Calculated properties

At the PET-MAD-S 1.6 (machine-learned potential) level, Zn2AgAl [F-43m] shows a ΔH_f of 0.08 eV/atom.
At the PET-OMat-S (machine-learned potential) level, L11 PtCu [#166] shows a ΔH_f of -0.17 eV/atom.
According to GGA-PBE, Zr6CuZn [#200] (remark: doubtful: it includes the strain energy of another functional's geometry) has a ΔH_f of -0.05 eV/atom.
At the GGA-PBE level, KLaHf2O6 [P4/mmm] (remark: doubtful: it includes the strain energy of another functional's geometry) shows a ΔH_f of -3.33 eV/atom.
At the MACE-MPA-0 (machine-learned potential) level, W5GeSi9 [#42] shows a ΔH_f of -0.32 eV/atom.
According to MACE-MPA-0 (machine-learned potential), In5GaAs6 [#8] has a ΔH_f of -0.25 eV/atom.
According to LDA, Na4Co4PAs3 [#25] (remark: doubtful: it includes the strain energy of another functional's geometry) has a ΔH_f of -0.41 eV/atom.
According to GGA-PBE, GaSc3N4 [I4/mmm] has a ΔH_f of -1.38 eV/atom.
According to r²SCAN+D3(BJ), WTiS3Te [#156] has a ΔH_f of -0.88 eV/atom.
At the GGA-PBE level, CdHg4Te5 [#160] shows a ΔH_f of -0.34 eV/atom.
At the TPSS level, Nb2TiRuO8 [#10] (remark: doubtful: it includes the strain energy of another functional's geometry) shows a ΔH_f of -2.25 eV/atom.
According to PET-OMat-S (machine-learned potential), Al2SbAs [#160] has a ΔH_f of -0.28 eV/atom.
At the rev-vdW-DF2 level, Bi4SeTe5 [Cm] shows a ΔH_f of -0.19 eV/atom.
According to GGA-PBE, WSiC2 [#156] has a ΔH_f of 0.21 eV/atom.
At the PBE+D3(BJ) level, zinc-blende ZnS shows a ΔH_f of -0.87 eV/atom. Measurements on ZnS (F-43m) find a formation enthalpy of -202.92 kJ/mol, or -1.0516 eV/atom (sphalerite, 298.15 K).
At the WC level, Cd2LaTaN4 [#119] (remark: doubtful: it includes the strain energy of another functional's geometry) shows a ΔH_f of -0.68 eV/atom.
At the PET-MAD-S 1.6 (machine-learned potential) level, Zn5STe4 [#160] shows a ΔH_f of -0.63 eV/atom.
At the revPBE level, TiCoIrAl [Pmmm] shows a ΔH_f of -0.70 eV/atom.
According to GGA-PBEsol, TlVO3 [#57] has a ΔH_f of -1.94 eV/atom.
According to PET-OMAD-S (machine-learned potential), ScTaCd2As2 [#22] has a ΔH_f of -0.14 eV/atom.
At the r²SCAN level, SiIn [I-4m2] (remark: doubtful: it includes the strain energy of another functional's geometry) shows a ΔH_f of 0.45 eV/atom.
According to PBE+D3(BJ), W4As3Te2I3 [Pm] has a ΔH_f of 0.11 eV/atom.
According to SevenNet-0 (machine-learned potential), ZrTiS4 [#115] (remark: doubtful) has a ΔH_f of -1.20 eV/atom.
At the GGA-PBEsol level, BaSrAl7Ge [P4mm] (remark: doubtful: it includes the strain energy of another functional's geometry) shows a ΔH_f of -0.25 eV/atom.